Calculated properties

Au4Sn3 (space group No. 220); TM; mean density of states in a window of roughly ±0.4 eV centred on E_F 0.368 states/eV per atom
(11-20)-oriented Y2PtTe surface (space group No. 160), 12.4 Å film; r2SCAN+SOC; work function 3.39 eV